HSE06 gives CoRhAs2S2 [P2_1, No. 4] an average distance between Rh and its 6 nearest neighbours of 2.397 Å and an average distance between Co and its 6 nearest neighbours of 2.330 Å.